At the AM05 level, potassium lanthanum fluoride (KLaF$_4$) in P4/mmm shows a computed VBM–CBM gap of 6.6 eV.